Task: estimate the HSE06 on r²SCAN geometries result for an O atom (bonded to 1 In and 2 Ga at 1.88 to 2.08 Å) in a-InGaZnO4 (cooling rate 3 K/ps) (defect-free quenched configuration #8) (remark: such values missed their lab check; a learned potential made the glass).
Answer: ¹⁷O NMR quadrupolar coupling parameter C_Q 5.70 MHz